Calculated properties

When C8H20CdI4N2 in P2/c is calculated with r2SCAN+rVV10, the energy of formation is -0.2 eV per atom. When Mg5Rh2Zn5 intermetallic in C2/m is calculated with r2SCAN, the energy of formation is -0.3 eV per atom. When Fe2RuIr9 intermetallic in P4/mmm is calculated with r2SCAN, the energy of formation is -0.1 eV per atom. We ran r2SCAN on Y4Cu2AuSb8 in I-42m and found that its energy of formation is -0.7 eV per atom. When SrCaMgAg in F-43m is calculated with r2SCAN, the energy of formation is -0.1 eV per atom. When Hf2TiPd3 intermetallic in Cmmm is calculated with r2SCAN, the energy of formation is -0.6 eV per atom. We ran r2SCAN on W4Cr3 intermetallic in P6/mmm and found that its energy of formation is 0.2 eV per atom. When Ba2Zn3Ga5 in Ibam is calculated with r2SCAN, the energy of formation is -0.4 eV per atom. We ran r2SCAN+rVV10 on C6H4N2S4 in P21/c and found that its energy of formation is 0.2 eV per atom. When zirconium molybdenum germanide (Zr2Mo3Ge4) in P21/c is calculated with r2SCAN, the energy of formation is -0.5 eV per atom. When strontium nickel arsenide (SrNi4As2) in Cmmm is calculated with r2SCAN, the energy of formation is -0.5 eV per atom. We ran r2SCAN on thallium strontium aluminum fluoride (TlSr2Al2F11) in I4/mmm and found that its energy of formation is -3.8 eV per atom. We ran r2SCAN on TlOs(PO4)2 in P-3 and found that its energy of formation is -1.8 eV per atom. When Ta2Mn3Ni intermetallic in R-3m is calculated with r2SCAN, the energy of formation is -0.1 eV per atom. We ran r2SCAN on SrLaAuZn intermetallic in F-43m and found that its energy of formation is -0.5 eV per atom. We ran r2SCAN+rVV10 on CaPd4Bi12 intermetallic in Im-3 and found that its energy of formation is -0.2 eV per atom. When LiZrPtAl in F-43m is calculated with r2SCAN, the energy of formation is -1.0 eV per atom. When AgInCl4 in P-42c is calculated with r2SCAN+rVV10, the energy of formation is -1.1 eV per atom. When CoNi2 in C2/c is calculated with r2SCAN, the energy of formation is 0.0 eV per atom. We ran r2SCAN on Ti2PdZn2 in Cmmm and found that its energy of formation is -0.3 eV per atom. We ran r2SCAN on calcium rhodium zinc boride (Ca2Rh5ZnB2) in P4/mbm and found that its energy of formation is -0.6 eV per atom. We ran r2SCAN on HfPdAu4 intermetallic in C2/m and found that its energy of formation is -0.4 eV per atom. When aluminum plutonium sulfide (AlPu3S6) in Cmc21 is calculated with r2SCAN, the energy of formation is -2.0 eV per atom. We ran r2SCAN on RhPdPt intermetallic in P3m1 and found that its energy of formation is 0.0 eV per atom.